First-principles data

| formula | symmetry | case | method | remark | result |
|---|---|---|---|---|---|
| gas-phase dissociation SbH2(tBu)⁻ → SbH2⁻ + tBu | - | - | ωB97M-V//ωB97X-D3(BJ) | not checked against measurements; the ion is at best metastable | E_diss at 0 K 0.15 eV |
| Al(CH₃)₂Cl* dissociation into Al(CH₃)Cl* and CH₃* on Rh(111) | - | - | harmonic transition-state theory on optB88-vdW//rev-vdW-DF2 | the same calculation in rev-vdW-DF2 missed its lab check on barriers; it probably has a faster way to split | log10 of the rate constant of the forward reaction in s⁻¹ at 200 °C 12.2; log10 of the rate constant of the forward reaction in s⁻¹ at 300 °C 12.2; log10 of the rate constant of the forward reaction in s⁻¹ at 400 °C 12.3; log₁₀(k_−1/s⁻¹), reverse step, per site with θ = 1 for each reacting adsorbate, T = 300 °C 9.2; base-10 logarithm of the reactive sticking coefficient at 300 °C 0.0 |
| Si₃N₄ | - | PKA on the N sublattice, β-Si₃N₄, PKA on a threefold axis and bonded to 3 Si, 182-atom supercell, 0 K, recoil away from one neighbor and ~3° off that bond axis, 58° from the direction to a bonded neighbor, 92° from the c axis, impact parameter 1.2 Å with the N atom 2.5 Å ahead, single trajectory, PKA energy 17.2 eV | HSE06 on r2SCAN geometries | not checked against measurements | stored energy E_stored of the displacement damage after structural relaxation 8.44 eV |
| Os | P6₃/mmc | - | RPBE on rescaled r2SCAN geometries | not checked against measurements | bulk ballistic G/A along [1-210] (T = 300 K) 1.17 ×10¹⁵ S/m² |
| bare (001) face of TiSi₂ in the C54 structure (Strukturbericht notation) | - | tricarbonyl(trimethylenemethane)ruthenium adsorbed on a full inhibitor layer of 3-hexyne (bound by hexyne → C6H9* + H*; 2.6 per nm²), less one molecule per cell,, supercell area of 1.57 nm² | optB88-vdW//r2SCAN+rVV10 | not checked against measurements; the slab has a lower form | adsorption energy for molecular (undissociated) adsorption, negative if favourable -1.12 eV |
| a free-standing (110) film of 6 cation layers cut from tetragonal (P42/nmc) ZrO2 | - | indexed on a 3.6 × 3.6 × 5.2 Å cell, at -1.5% biaxial strain, bare | r2SCAN+rVV10 | not checked against measurements; it may have no barrier to the lower form; only metastable | surface stress component parallel to the 5.01 Å lattice vector (positive = tensile) 4.47 N/m; surface stress perpendicular to the 5.01 Å cell edge (tensile positive) 6.25 N/m; magnitude of the shear component of the surface stress along the 5.01 Å axis 0.04 N/m |
| gaseous GaBr3(thf) | - | name: tribromo(tetrahydrofuran)gallium | ωB97M-V//ωB97X-D3(BJ) | not checked against measurements | vertical ionization energy 10.04 eV; adiabatic ionization potential 9.26 eV; adiabatic electron affinity (optimised anion fragmented but still loosely held together) 1.16 eV; anion VDE (anion is a weakly bound complex of fragments) 3.39 eV |
| OH-terminated amorphous InGaZnO₄ (6.9 OH nm⁻²) | - | I atom (bonded to Si; accepting 2 H bonds from O) of intact adsorbed SiH2I2, adsorbed at an areal density of 0.86/nm² | r2SCAN ΔSCF on r2SCAN+rVV10 geometries | its lab check passed, but had no case like this; one small patch, and a learned potential made the glass; the surface is metastable, as it has a lower form; at best metastable, as a reacted form is lower | I 3d5/2 XPS binding energy referred to the vacuum level of the surface before adsorption and calibrated to a single measured peak 624.12 eV |
| breaking of the Ge-Si bond in a cluster model of SiGe, GeHF₂-SiH₃, on reaction with F⁻ in the aqueous phase | - | associative pathway, 3 additional explicit waters, etchant concentration 1 mol/L | ωB97M-V/C-PCM//B3LYP-D4 | this method missed its lab check | free energy of TS4 (2 hydrogen transfers) relative to the isolated reactants at 25 °C 120.3 kJ/mol; ΔGPC relative to isolated reactants (T = 25 °C) -39.5 kJ/mol |
| VSi₂ | P6₂22 | unsupported 0.35-nm-thick nanosheet with (10-10) faces, made, 5 atomic planes thick, silicon outermost on each side, initially 0.64 Å from the silicon plane beneath | DFT-r2SCAN | magnetic here, unlike the bulk, perhaps spuriously; functionals differ widely on its moments | density of states at the Fermi level 0.446 states/(eV atom) |
| Pca2₁ Hf₀.₂₅Zr₀.₇₅O₂ with 3.12% Ge on the cation sites | - | fully relaxed, single Zr₂₄Hf₇GeO₆₄ SQS | DFT-PBEsol | - | average low-frequency dielectric constant at constant strain 25.7; static dielectric constant along the long a axis at fixed strain 21.7; static dielectric tensor component ε22 at constant strain 28.3; εcc(0) at fixed strain, c being the polar axis 27.1 |
| non-crystalline In–Ga–Zn oxide with [In]:[Ga]:[Zn] = 1:3:6 | - | Zn atom (bonded to 4 O; 3.06 Å from the defect) at an O vacancy (charge 0; the missing O was bonded to 1 Ga and 3 Zn; nearest metals Zn at 1.5 Å, Zn at 1.6 Å, Zn at 1.9 Å, Ga at 2.6 Å and Zn at 3.1 Å) | DFT-r2SCAN | such values missed their lab check; a learned potential made the glass; includes a lasting rearrangement of the glass | ⁶⁷Zn quadrupole coupling C_Q (eQV_zz/h) 14.8 MHz; quadrupolar asymmetry 0.67 |
| gaseous HNCO | - | name: isocyanic acid | CCSD(T)//ωB97X-D3(BJ) | not checked against measurements; the ion is at best metastable | VDE of the anion 0.73 eV |
| gas-phase reaction TeH(iBu) → TeH + iBu | - | - | PBE0-D3(BJ) | spin-orbit coupling is treated only roughly | reaction enthalpy for bond cleavage at 298 K 214.1 kJ/mol; entropy of reaction at 298 K and 1 bar 158 J/(mol K) |
| dried amorphous SiO₂ surface with strained, exposed Si and a free OH density of 1.4 nm⁻² | - | N atom (in C8H24N4Ta; bonded to 2 C and Ta; accepting an H bond from O; one of 4 alike) of reacted Ta(NMe2)5 (split into C8H24N4Ta (on O) and C2H6N (on Si)), adsorbed at an areal density of 0.69/nm² | HSE06 ΔSCF on r2SCAN+rVV10 geometries | its lab check passed, but had no case like this; one small patch, and a learned potential made the glass; the surface is metastable, as it has a lower form; other products may be lower | N 1s XPS binding energy referred to the vacuum level of the surface before adsorption and calibrated to a single measured peak 403.54 eV |
| InAs | F-43m | (111) intrinsic stacking fault, εzz = +3% (z ∥ plane normal), enthalpy at the corresponding fixed σzz | DFT-r2SCAN | - | excess volume per unit fault area, ΔV/A 0.007 Å; electron potential energy discontinuity at the fault, positive if higher on the cation-face side 0.018 eV |